B2 IrAl was studied in PET-OMAD-S (machine-learned potential), where its volume equals 13.4 Å³ per atom.

Nb₃Mo₃PbGe [R3, #146] was studied in optB86b-vdW, where its volume equals 17.1 Å³ per atom.

Ca₆Mg₂CN [P4/mmm, #123] (at 2 gigapascals) was studied in HSE, where its volume equals 25.3 Å³ per atom.

Within PET-OMat-S (machine-learned potential), ordered Cd₀.₂Zn₀.₈S₀.₄Se₀.₆ [Imm2, #44] is found to have a volume of 23.4 Å³ per atom.